Formula & Space group & Case & Method & Theoretical energy band gap [eV] \\
\hline
Ba1 F8 Sn2 V1 & No. 2 & - & HISS & 2.73 \\
C1 Cr2 Ge1 La1 Si1 & No. 99 & - & HSE06 & 0.00 \\
ordered Cd0.25Hg0.25Zn0.5Se & No. 6 & - & HSE12s & 1.48 \\
Li1 S1 Sb1 & No. 11 & (010)-oriented surface, 15.2 Å thick film & PBEsol & 0.00 \\